Calculated properties

Formula  Space group  Case  Method  Remark  Result
CuPt-ordered InP0.5As0.5  -  (0001) biaxial strain, ε = -1.5%  PW91  -  lowest optical phonon at the zone centre (negative if imaginary) 47.31 cm⁻¹
K2S3  Cmc2_1  -  PET-MAD-S 1.6 (machine-learned potential)  -  lowest optical phonon at the zone centre (negative if imaginary) 60.06 cm⁻¹
ordered CdS0.75Se0.25  Pmm2  (001) biaxial strain, ε = +1.6%  Stillinger-Weber (force field)  -  lowest optical phonon at the zone centre (negative if imaginary) 86.04 cm⁻¹
Al2PCl2Br  P2/m  strained +1.5% in shear between [001] and [010]  PBE+D3(BJ)  doubtful: the cell may not be fully relaxed  lowest optical phonon at the zone centre (negative if imaginary) 16.28 cm⁻¹
Fe4Co5Ni  P4/mmm  -  PET-OMat-S (machine-learned potential)  -  lowest optical phonon at the zone centre (negative if imaginary) 90.52 cm⁻¹
Zn4S2SeTe  Pmm2  -  Stillinger-Weber (force field)  -  lowest optical phonon at the zone centre (negative if imaginary) 64.29 cm⁻¹
NbAl  P4/mmm  -  SevenNet-l3i5 (machine-learned potential)  -  lowest optical phonon at the zone centre (negative if imaginary) 254.8 cm⁻¹
cubic ZrO2  Fm-3m  at 16 GPa  PET-OMAD-S (machine-learned potential)  -  lowest optical phonon at the zone centre (negative if imaginary) 299.4 cm⁻¹
PdNiSn2  Pmn2_1  -  PET-OMat-S (machine-learned potential)  -  lowest optical phonon at the zone centre (negative if imaginary) 72.90 cm⁻¹
Ba2PbSnO6  P4/mmm  -  SevenNet-0 (machine-learned potential)  -  lowest optical phonon at the zone centre (negative if imaginary) 71.92 cm⁻¹
Mg2TlZn  F-43m  -  PBE  -  lowest optical phonon at the zone centre (negative if imaginary) 70.75 cm⁻¹
GaAlP2  R3m  -  PBEsol  -  lowest optical phonon at the zone centre (negative if imaginary) 89.46 cm⁻¹; mean electronic relative permittivity 9.466